[DFT-r2SCAN] amorphous Ga-Zn oxide (Ga:Zn = 1:2), O atom (neighbours Ga at 1.78 Å (which has 3 O), Zn at 1.93 Å (4 O), Zn at 1.99 Å (4 O); 2.95 Å from the defect) at an O vacancy (charge +1; the missing O was bonded to 2 Ga and 1 Zn; nearest metals Ga at 1.7 Å, Ga at 1.7 Å, Zn at 2.2 Å, Zn at 2.7 Å and Zn at 3.6 Å) (remark: a learned potential made the glass; this form is never the stable one in HSE06): net s spin on the atom (in its PAW sphere) = 0.002 electrons, net p spin on the atom (in its PAW sphere) = 0.059 electrons
[DFT-r2SCAN] InAl7N8 (space group Cm, #8), Sb-for-Al substitution (Sb_Al), alloy with ordered site occupancy, 2a crystallographic site with 4 adjacent nitrogen atoms, 1.91 Å away on average: unpaired electrons (charge +2) = 0.0, unpaired electrons (charge +1) = 1, unpaired electrons (charge 0) = 0.0, unpaired electrons (charge -1) = 1, local moment on the Sb atom (charge +1, in its PAW sphere) = 0.15 μB, local moment on the Sb atom (charge -1, in its PAW sphere) = 0.23 μB
[r2SCAN+rVV10] 3R-stacked bilayer WSe2 (AbA BcB), P⊥ = 8 GPa, sites bottom → top, anions uppercase (remark: not checked against measurements): interlayer spacing between the facing atomic planes = 2.736 Å, electrostatic potential step (vacuum above minus below) = -128.6 mV, interlayer shear mode of rigid layers = 27.7 cm-1, interlayer breathing mode of rigid layers = 50.1 cm-1, splitting of the top two valence bands at K = 158 meV, mean electrostatic potential at the upper layer's atoms minus the lower's = -125.3 mV
[ωB97M-V//PBE0-D3(BJ)] gas-phase reaction GeH4 → GeH3 + H: bond dissociation enthalpy at 298 K = 350.8 kJ/mol, Gibbs energy of reaction at 298 K and 1 bar = 313 kJ/mol, Gibbs energy of reaction at 500 K and 1 bar = 286 kJ/mol, Gibbs energy of reaction at 700 K and 1 bar = 259 kJ/mol
[B3LYP-D4/C-PCM] second transition state in the aqueous cleavage of the Sn-O bond of Sn(CH3)(OH)2-OSn(OH)2CH3 (a cluster model of a tin-oxo resist) by HO2⁻ (keeping its O-O bond), 3 further explicit waters, etchant at 1 mol/L, a path on which the metal first binds the new group; at this point: 2 H transfers: Sn-O distance (bond to the leaving group) = 2.022 Å, magnitude of the imaginary frequency = 830 cm-1
[PBE0-D3(BJ)//ωB97X-D3(BJ)] gaseous MoHCl⁺, sextet, rearranged, cation of: chlorohydridomolybdenum: electronic energy of the quartet relative to the sextet = 0.54 eV
[r2SCAN+rVV10//rev-vdW-DF2] cyclo[CH(SiI2)CHCHCHCH](ads) → C5H5(ads) + SiI2(ads) over Si-terminated CoSi2 (111) (remark: the same calculation in rev-vdW-DF2 missed its lab check): activation barrier from the adsorbed reactant = 0.43 eV
[HSE06 (partly with r2SCAN force constants) + T-matrix and Boltzmann transport] beta-Si3N4, As-for-N substitution (As_N), N Wyckoff site 6h, +2 charge state, As displaced into a vacancy-interstitial-like configuration, without phonon-carrier scattering, isotropic average (remark: the same calculation in r2SCAN missed its lab check on dopants that give free carriers; the defect's scattering is probably a little low; this method makes the pure crystal's conductivity far too high): lattice thermal conductivity at 300 K (1e17 defects/cm³) = 203 W/(m K), lattice thermal conductivity at 300 K (1e18 defects/cm³) = 192 W/(m K), lattice thermal conductivity at 300 K (1e19 defects/cm³) = 141 W/(m K), lattice thermal conductivity at 300 K (1e20 defects/cm³) = 60.1 W/(m K)